Computed values

Calculations on the asymmetric 48.9° grain boundary (1 -4 0)/(-10 -2 7) (Σ51) in fluorite PtAl2 with PBEsol + SOC + Landauer transport (remark: the same calculation in r2SCAN missed its lab check on pure metals' clean boundaries) yield a RA of 1.10 fΩ m², a R̄ (incident from (1 -4 0) grain) of 48.8 %, a R̄ (incident from (-10 -2 7) grain) of 48.6 % and a Landauer conductance per unit area of 0.4435 ×10¹⁵ S/m².

With r2SCAN + Landauer transport, we obtain for the fcc Ir(111) / Ir2Si-terminated MnP-type IrSi(101) junction (bottom → top, 12:3 surface cells, ε_max = 1.8%, close-packed rows ∥) (remark: this method missed its lab check on sharp joins of pure metals; an idealized interface; may not be converged) a RA of 6.10 fΩ m², a mean electron reflectance for upward incidence from the lower Ir of 93.7 %, a mean electron reflection probability for incidence from the upper IrSi of 48.0 % and a Landauer conductance per unit area of 0.1161 ×10¹⁵ S/m².